Calculated properties

In substituting for Al in ReAl12 in Im-3 (8.33% In) was studied in r2SCAN-L, where its mean density of states in a window of roughly ±0.4 eV centred on EF equals 0.258 states/eV per atom.
Nb2Mo2AlC3 in P63/mmc was studied in rSCAN, where its mean density of states in a window of roughly ±0.4 eV centred on EF equals 0.449 states/eV per atom.
Within vdW-DF3-opt1, a neutral In vacancy in InAlPSb in P3m1 (36-atom cell) is found to have a mean density of states in a window of roughly ±0.4 eV centred on EF of 0.190 states/eV per atom.
The (100) facet of copper cadmium germanium sulfide (Cu2CdGeS4) in I-42m, No. 121 (t_film = 8.2 Å) was studied in DFT-r2SCAN, where its VBM depth below vacuum equals 5.81 eV.
Sc substituting for Sn in 1T-SnSe2 in P-3m1 (1 in 9) was studied in HSE06+D3(BJ), where its calculated largest Eg near the Fermi energy equals 0.915 eV and its calculated HOMO-LUMO gap equals 0.000 eV. In the lab, undoped SnSe2 (CdI2 type (C6), P-3m1) shows a band gap of 1.0 eV (indirect).
The (001) facet of ZrIr4Sn6 in I-42m, No. 121 (t_film = 4.8 Å) was studied in SOGGA, where its mean density of states in a window of roughly ±0.2 eV centred on EF equals 0.645 states/eV per atom.
Sr3HfFe2O9 in P-3m1, No. 164 was studied in DFT-PBEsol (remark: doubtful: the moment doesn't fit the electron count, so bands are partly filled on this k-mesh), where its mean density of states in a window of roughly ±0.4 eV centred on EF equals 0.303 states/eV per atom, its spin polarisation near the Fermi level equals -22.06 % and its highest spin moment of any atom equals 2.335 μ_B.
Within DFT-r2SCAN, the neutral Ti vacancy in Ti2FeIr2CuAl2 in P-4m2, No. 115 (cell size N_atoms = 32) is found to have a mean density of states in a window of roughly ±0.4 eV centred on EF of 0.353 states/eV per atom.
Pb2Sn2SSe3 in C2/m was studied in PBE0 (remark: doubtful: the run may have ended in a false, metastable or unconverged electronic or spin state), where its calculated E_gap equals 0.24 eV.
The (11-20) facet of BaMg2Au in R3m, No. 160 (t_film = 9.6 Å) was studied in HISS, where its calculated E_gap equals 0.00 eV.
Within CAM-B3LYP, Sb on the Ge site in MgSc2GeO6 in R3, No. 146 (25% Sb doping) (remark: doubtful) is found to have a calculated largest Eg near the Fermi energy of 4.214 eV.
A two-dimensional (2D) nanosheet of Ge2ZrF8 in C2/m, No. 12 (thickness of 2 layers) was studied in HISS, where its calculated E_gap equals 6.54 eV.
TaW3Se7Te in P3m1, No. 156 was studied in rVV10, where its bulk modulus K equals 46 GPa.
Within SevenNet-l3i5+D3(BJ) (machine-learned potential), the neutral O vacancy (site 1 of 4) in O2I in P21/c, No. 14 (24-atom cell, O-rich growth conditions) is found to have an E_form of 1.40 eV.
Within DFT-PBEsol, Sc2Pd2Ag in P4/mbm, No. 127 is found to have a bulk modulus K of 114 GPa.
Within DFT-HSE06, Ta2MoMnRu2 in I4mm is found to have a calculated E_gap of 0.00 eV.
Si on the As site in AsP in P21/m, No. 11 (1/16 substitution) was studied in rVV10, where its mean density of states in a window of roughly ±0.4 eV centred on EF equals 0.156 states/eV per atom.
Within DFT-HSE06, a film with its surfaces parallel to the (10-10) planes of MgSc2SnO6 (approximately 9 Å thick, indexed in the ordered unit cell, with Ga on the outermost Sc sites) is found to have a VBM depth below vacuum of 6.92 eV.
Ti on the Ta site in TaW7 in P-4m2, No. 115 (1/4 substitution) was studied in SevenNet-0 (machine-learned potential), where its ΔE_sub equals -0.06 eV.
Within SevenNet-0 (machine-learned potential), Ni2AuSn4 in R-3m is found to have a mean atomic volume of 20.5 Å3/atom.
Vanadium on the Fe site in CaFeGaO4 in Cmcm, No. 63 (1/6 substitution) was studied in DFT-r2SCAN (remark: doubtful: the moment doesn't fit the electron count, so bands are partly filled on this k-mesh), where its total spin moment per cell equals 3.544 μ_B and its highest spin moment of any atom equals 3.799 μ_B.
Within r2SCAN+D3(BJ), C14N2H6SeS in P1, No. 1 (remark: doubtful: two programs disagree under rVV10) is found to have a unit-cell edge length a of 3.837 Å, a unit-cell parameter b of 5.881 Å and a c-axis lattice parameter of 12.29 Å.
Within MACE-MPA-0 (machine-learned potential), the (010) facet of Ca2MnBiO6 in C2/m, No. 12 (t_film = 11.1 Å) (remark: not the ground state) is found to have a surface energy per unit area of 1.02 J m-2.
Within DFT-r2SCAN, the (0001) surface of CdSb2 in P-3m1 (21.9 Å film) is found to have a mean density of states in a window of roughly ±0.2 eV centred on EF of 0.565 states/eV per atom.
NaZrS2 in R-3m, No. 166 was studied in DFT-r2SCAN, where its unit-cell edge length a equals 3.677 Å, its c-axis lattice parameter equals 20.30 Å, its theoretical density equals 3.738 g/cm3, its ⟨dNN⟩ equals 2.667 Å and its min. internuclear distance equals 2.617 Å. Experiment gives it a = 3.666 Å.
The (010) surface of Ti2AgAl3 in Cmmm (12.4 Å film) was studied in r2SCAN+SOC, where its mean density of states in a window of roughly ±0.2 eV centred on EF equals 0.654 states/eV per atom.
Within PET-MAD-S 1.6 (machine-learned potential), CaCuBi in P-62m, No. 189 is found to have a mean atomic volume of 23.6 Å3/atom.
Zr2NbCN2 in I4/mmm was studied in r2SCAN+rVV10, where its calculated E_gap equals 0.00 eV.
Ni2ZnSn2Pb2 in Cm, No. 8 was studied in DFT-PBEsol, where its mean density of states in a window of roughly ±0.4 eV centred on EF equals 0.431 states/eV per atom and its mixing energy relative to Ni2ZnSn4 and Ni2ZnPb4 in the R-3m structure equals 18.89 meV atom⁻¹.
Within vdW-DF-cx, a two-dimensional (2D) nanosheet of Ti2SiAsTe2 is found to have a WF of 4.83 eV.
The (001) facet of Sc6Ag5Sn in Immm, No. 71 (t_film = 21.7 Å) was studied in rev-vdW-DF2, where its mean density of states in a window of roughly ±0.2 eV centred on EF equals 1.034 states/eV per atom.
Within DFT-HSE06, Ti on the Hf site in HfZrSn in P31m, No. 157 (1/9 substitution) is found to have a ΔE_sub of 0.05 eV.